Simulation summary

DFT (PBE) run on LuCu2InO4 (#164) (remark: without LO-TO splitting) finished: highest Γ-point phonon frequency = 700 cm^-1
rev-vdW-DF2 run on Ge2SSe (Pmc21) finished: unit cell dimension a = 3.786 Å, lattice parameter b = 4.358 Å, c lattice constant = 10.82 Å, crystallographic density Dx = 4.766 g/cc, nearest-neighbor distance averaged over all atoms = 2.486 Å
DFT (PBEsol) run on Ta3Mo3N4 (P4mm) finished: density of states N(E) averaged over approximately EF ± 0.2 eV = 0.335 states/eV per atom
DFT (PBE) run on SiGe3 (#63) finished: cell volume per atom = 23 Å3/atom
HSE06+D3(BJ) run on Cd3Hg2S3Se2 (#160), -1.5% biaxial strain parallel to (0001), zero out-of-plane strain finished: calculated minimum direct band gap = 0.658 eV
DFT (PBEsol) run on CaHI, free-standing 2D crystal finished: me* = 0.45 m0
SevenNet-0+D3(BJ) (machine-learned potential) run on Sn5S3Se7 (#156) finished: wavenumber of the lowest-lying optical phonon at the Brillouin zone centre (negative if imaginary) = 10.98 cm^-1
HSE06@PBE run on NaSnN (#186) finished: calculated bandgap = 1.7 eV